DFT results

At the r2SCAN+rVV10 level, one N2 molecule in amorphous Nb2O5 (at one cell's lowest site, centred 2.73 Å from the nearest atom of the undisturbed glass, closest contact N to O 2.66 Å, at rest) (remark: a learned potential made the glass) shows a Bader charge of the molecule of -0.03 e, a bond length in the molecule of 1.112 Å, a largest displacement of an atom of the glass of 0.14 Å and a strain energy of the glass of 0.09 eV.
According to r2SCAN+rVV10, one NO molecule in amorphous SiBCN with 8% H (modelled as Si28B24N54C8H10) (at one cell's lowest site, centred 2.65 Å from the nearest atom of the undisturbed glass, closest contact O to H 2.35 Å, at rest) (remark: the glass is a bond-switching model; the search can miss sites where the gas takes an electron or reacts; for the intact gas, which may also react with the glass) has a Bader charge of the molecule of -0.07 e, a share of the free molecule's spin that stays on it of 0.97, a bond length in the molecule of 1.171 Å, a largest displacement of an atom of the glass of 0.03 Å and a strain energy of the glass of 0.01 eV.
According to r2SCAN+rVV10, one NH3 molecule in amorphous TiSi2O6 (at one cell's bottleneck, in a ring of 1 Ti, 5 Si and 6 O atoms, centred 1.66 Å from the nearest atom of the undisturbed glass, closest contact H to O 1.76 Å, at the transition state) (remark: a learned potential made the glass; one of the path's saddles is unconfirmed, so the barrier may be too low; a lower path may be missing) has a Bader charge of the molecule of 0.09 e, a longest bond length in the molecule of 1.022 Å, a largest displacement of an atom of the glass of 0.87 Å and a strain energy of the glass of 1.41 eV.
According to r2SCAN+rVV10, one HF molecule in amorphous-phase GeS2 (energetically preferred site in one glass model, centered 2.86 Å from the nearest atom of the unperturbed network, closest approach H–S at 2.09 Å, guest at rest) (remark: a learned potential made the glass) has a Bader charge of the molecule of -0.09 e, a bond length in the molecule of 0.959 Å, a largest displacement of an atom of the glass of 0.19 Å and a strain energy of the glass of 0.04 eV.